{"compound": "rhombohedral HfSi3C4", "space_group": "R3m", "method": "mBEEF", "heat of formation [eV atom⁻¹]": -0.2}